DFT results

a-InGaZnO4 obtained at a quenching rate of 3 K ps⁻¹, Zn atom (neighbours O at 1.90, 1.95, 2.03 and 2.05 Å; nearest metal In at 2.97 Å; 2.39 Å from the defect) at interstitial H (charge +1; as a hydroxyl; nearest metals Zn at 2.4 Å, Zn at 2.4 Å, In at 2.5 Å, Ga at 2.6 Å and Ga at 2.9 Å) | HSE06 ΔSCF on r2SCAN geometries (remark: not checked against measurements; a learned potential made the glass; includes a lasting rearrangement of the glass; without the cell's charged background, about 0.2 eV higher per unit of positive charge) | core-level Zn 2p binding-energy shift (relative to its element's mean in the defect-free film): 0.02 eV